Computed values

With GGA-PBEsol, we obtain for Ni2AsBi (P-6m2, hexagonal) a heat of formation of -0.13 eV/atom.